[EAM (force field)] Co3Pd2Ni3 (R3m): bulk modulus = 161 GPa
[GAM] Pt13Ag3 (Amm2), neutral vacancy on the Ag sublattice (next to 2 Ag and 10 Pt), 32-atom cell: density of states within about 0.4 eV of the Fermi level = 1.261 states/eV per atom
[DFT (PBEsol)] Y2LuScO6 (P2_1/c): calculated smallest direct gap = 3.954 eV
[HSE12s] TaRhNiCu (I-4m2), (100) slab, 5.7 Å film: work function = 4.54 eV
[TM] PdAuAl4 (P4/mmm), (101) slab, 6.9 Å film (remark: doubtful: it includes the strain energy of another functional's geometry): surface energy = 1.38 J/m²
[DFT (PBEsol)] spinel CdIn2Se4 (remark: doubtful: the average over energy may be far from the value at the Fermi level itself, and can even change the other way): density of states within about 0.4 eV of the Fermi level = 0.260 states/eV per atom
[HSE06 hybrid DFT] Ca3CuN2O (P4/mmm), (110) slab, 9.8 Å film (remark: doubtful: it includes the strain energy of another functional's geometry): surface energy = 0.64 J/m²
[DFT (PBEsol)] Zn4RuO6 (R-3c): spin polarisation near the Fermi level = -80.32 %, largest spin moment on one atom = 1.441 μB